Computed values

## Na3Li2SbO5 (Cm)
r²SCAN50 results
remark: doubtful: it includes the strain energy of another functional's geometry
enthalpy of mixing ΔH_mix from the C2/m end members Li5SbO5 and Na5SbO5: 39.92 meV atom⁻¹